When BaInSe2 in P21/c is calculated with r2SCAN+rVV10, the nearest-neighbour bond length d(In–Se) is 2.75 Å and the nearest-neighbour bond length d(Ba–Se) is 3.24 Å. When ordered Cs0.5K0.5SnBi in P3m1 is calculated with r2SCAN+rVV10, the mean Bader effective charge QB of Cs is 0.68 e, the mean Bader effective charge QB of K is 0.75 e, the mean Bader effective charge QB of Sn is -0.11 e and the mean Bader effective charge QB of Bi is -0.60 e.